DFT results

[rev-vdW-DF2] elementary step CH3NC(CH3)NC* + * → CH3CNCH3* + CN* on Cu(111): length of the breaking N-C bond in the transition state = 1.69 Å, modulus of the imaginary harmonic frequency of the transition structure on a rigid slab = 429 cm⁻¹, net atomic Bader charges summed over the adsorbate in the transition state = -0.77 e, ΔZPE‡ (forward) = -0.09 eV